We ran PBEsol on PdPt2F9 (space group P321, #150) (remark: doubtful: the cell and its end members may not have kept one structure) and found that its formation energy referenced to the P321 phases of PdF3 and PtF3 is -58.52 meV atom⁻¹.